Simulation summary

GFN1-xTB (tight binding) predicts that B4N3P [Pmm2] has a volume of 7 Å³ per atom.
GGA-PBEsol gives cubic Fe2 Y1 [Fd-3m] (fixed ZrFe2 cell) a mean nearest-neighbour (NN) spacing of 2.593 Å and a ⟨d_NN⟩ (Y site, 16-fold coordination) of 2.907 Å.
PBEsol+U gives tetragonal Ba2 O6 Ti1 Zr1 [P4mm] (biaxial ε_∥ = -2.4%, (001) plane) (remark: doubtful) a direction-averaged hole mass m_h (harmonic mean) of 1.367 m0.
GFN1-xTB (tight binding) predicts that rhombohedral As2 B5 P3 [R3m] (biaxial ε_∥ = +1%, (0001) plane) has a direction-averaged hole mass m_h (harmonic mean) of 0.232 m0, an energy relative to the unstrained structure of 3.134 meV per atom and a mean biaxial stress (tension positive) of 3.942 GPa.
GGA-PBEsol predicts that PdNi5Al6 [C2/m] (-0.75% biaxial strain in the (010) plane) has a volume of 12 Å³ per atom.
GGA-PBEsol gives monoclinic ordered Mg0.5Zn0.5O [Cm] an electron effective mass m* of 0.26 m0.
MACE-MPA-0+D3(BJ) (machine-learned potential) gives trigonal In4 S1 Se1 Te2 [P3m1] an enthalpy of formation of -0.4 eV per atom.
LDA gives Sc2ZnO4 spinel a direction-averaged hole mass m_h (harmonic mean) of 0.928 m0.